1. C1 Te2 (space group Pa-3, no. 205), at 2 GPa: HISS (remark: doubtful: it includes the strain energy of another functional's geometry) H − H(P42/mnm) -16.69 meV per atom
2. C1 Se2 (space group Pbcn, no. 60), at 2 GPa: SOGGA11-X (remark: doubtful: it includes the strain energy of another functional's geometry) H − H(P42/mnm) -13.52 meV per atom
3. C1 S2 (space group Pbcn, no. 60), at 2 GPa: DFT (r2SCAN) (remark: doubtful: it includes the strain energy of another functional's geometry) H − H(P42/mnm) -10.02 meV per atom